Computed values

W-Rh-Co compound W2RhCo5 in Amm2, No. 38, +1% (100) biaxial strain by GGA-PBEsol => d_max from W to its first coordination shell 2.678 Å, (100) out-of-plane strain -0.636 %